We ran hybrid DFT (HSE06) on KNa2VO4 (I-42m) (at 2.5 GPa) and found that its change in cell volume is -5.470 %.

We ran HSE06+D3 on N₂O₂Pt (R-3m, rhombohedral) (P = 3 GPa) and found that its change in cell volume is -8.332 %.